Computed values

[rev-vdW-DF2] elementary step [CH3][N]1[Si]2[N]([CH3])[C]12[CH3]* → cyclo[C(CH3)(NCH3)N(CH3)Si]* on the Ni(111) surface (remark: further bonds break past the saddle): Si-N separation at the saddle point for the dissociating bond = 2.56 Å, modulus of the imaginary harmonic frequency of the transition structure on a rigid slab = 76 cm⁻¹, transition-state net Bader charge of the adsorbate = 0.66 e, E_ZPE(TS) − E_ZPE(IS) = 0.00 eV